At the DFT (PBEsol) level, Cu3NiPt in #160 (under biaxial strain of +2% in the (0001) plane) shows a calculated VBM–CBM gap of 0.00 eV.

At the DFT (PBE) level, CdHgSeTe in #160 (under biaxial strain of +1% in the (0001) plane) shows an atomic volume of 33.7 Å³/atom.

According to PBE+D3(BJ), Mo2ReS8W in #156 has a unit-cell edge length a of 3.149 Å, a unit cell dimension c of 24.03 Å, a theoretical density of 6.585 g/cm³ and a mean NN distance of 2.400 Å.

According to r2SCAN+D3(BJ), Mo2SSe3 in #156 (under biaxial strain of -1% in the (0001) plane) has an atomic volume of 19.5 Å³/atom.

According to LAK, BCMn in #187 has a net magnetization of 1.29 μB per atom.

At the PET-OMat-S (machine-learned potential) level, L12 AuCu3 shows a Voigt–Reuss–Hill shear modulus of 41.56 GPa, a VRH Young's modulus of 113.5 GPa, an elastic constant C11 of 173.1 GPa, an elastic constant C12 of 125.6 GPa and an elastic constant C44 of 60.42 GPa. In the lab, AuCu3 (Pm-3m) shows a C11 of 187 GPa (L1_2, single crystal, 298 K), a C12 of 138.3 GPa (fcc, single crystal, ordered) and a C44 of 66.3 GPa (single crystal). In the lab, AuCu3 (fcc, Fm-3m) shows a Young's modulus of 114.74 GPa (polycrystal).

According to PET-OMAD-S (machine-learned potential), GeSi in #166 (+1.5% axial strain in the [0001] direction) has an atomic volume of 21.4 Å³/atom.

At the DFT-LDA level, an ultrathin sheet of BrGe2P (ε_biax = -1.2% in plane) shows a conduction band minimum below the vacuum level of 4.69 eV.

According to PET-OMat-S (machine-learned potential), orthorhombic PtSi (under uniaxial strain of +3% in the [001] direction, other dimensions fixed) has an E_strain of 11.06 meV atom⁻¹ and a uniaxial stress (tension positive) of 7.383 GPa.

According to rev-vdW-DF2, Sn4Ta3Zr3 in #38 (remark: doubtful: it includes the strain energy of another functional's geometry) has a formation energy of -0.13 eV/atom.

According to HSE06@PBE, Hg3S8Zn5 in #156 (under biaxial strain of +2% in the (0001) plane) has a calculated VBM–CBM gap of 1.45 eV.

At the MACE-MPA-0 (machine-learned potential) level, Mg5Pb in R32 shows an atomic volume of 24.0 Å³/atom.

According to PW91, Co2Cu2Ni3 in #160 (under biaxial strain of -3% in the (0001) plane) has an electronic DOS in a window of about ±0.2 eV centered on the Fermi energy of 0.945 states/eV per atom, a DOS spin polarization near EF of -62.31 % and a largest atomic spin magnetic moment of 1.718 μB.

At the PBE+D3(BJ) level, trigonal Te in P3121 (+1% biaxial strain in the (10-10) plane) shows an E_strain of 1.313 meV atom⁻¹ and an average in-plane normal stress (+ tensile, − compressive) of 0.672 GPa.

According to DFT (PBEsol), MgSe4Zn3 in #221 has a Voigt–Reuss–Hill shear modulus of 38.52 GPa, a VRH Young's modulus of 99.69 GPa, an elastic constant C11 of 137.2 GPa, an elastic constant C12 of 52.30 GPa, an elastic constant C44 of 36.10 GPa and a Poisson's ratio (Hill) of 0.294.

At the DFT (PBE) level, PbGe in F-43m (on the lattice of SnGe) shows a bulk modulus of 57 GPa.

According to PBE+D3(BJ), O8SiSn3 in #65 has a CBM effective mass of 0.18 m0.

According to PET-MAD-S 1.6 (machine-learned potential), Hg6S2Se3Te in #156 has an elastic constant C44 of 11.12 GPa, a Poisson's ratio (Hill) of 0.368, an aggregate compressional wave velocity VP of 2.904 km/s, a polycrystalline transverse sound velocity of 1.328 km/s and an elastic-constant Debye temperature TD of 144.3 K.

At the DFT (PBEsol) level, PtSc in #221 (using the ScAg cell parameters) (remark: doubtful) shows an electronic DOS in a window of about ±0.2 eV centered on the Fermi energy of 0.583 states/eV per atom and a Fermi-surface average of vF of 7.668 10⁵ m/s.

At the DFT (PBEsol) level, paraelectric LiNbO3 in R-3c (+3% uniaxial strain along [1-100]) (remark: doubtful) shows a CBM effective mass of 0.58 m0.

According to DFT (PBEsol), Co4NiPd3 in #38 has an electronic DOS in a window of about ±0.2 eV centered on the Fermi energy of 1.026 states/eV per atom, a DOS spin polarization near EF of -71.49 % and a largest atomic spin magnetic moment of 1.823 μB.

According to HSE06@PBE, Au2O3 in Fdd2 (at 2 GPa) has a calculated Eg^dir of 2.837 eV.

According to DFT (PBE), CO3Tl2 in #193 has a hole conductivity effective mass (directional harmonic mean) of 0.389 m0.

At the mBJ level, Mg2SnGeN4 in Pc shows a hole conductivity effective mass (directional harmonic mean) of 0.783 m0.